Simulation summary

## initially bare CoSi2(111), ending in a Si-Co-Si trilayer, after adsorbing 3.6 H per nm², 1.10 nm² cell
r²SCAN+rVV10 results
remark: from a provisional projection
mean ICOHP of the intact back bonds to Co before the modification (surface Si bonded to 1 H of the added atoms): -2.43 eV
mean ICOHP of the intact back bonds to Co after the modification (surface Si bonded to 1 H of the added atoms): -2.26 eV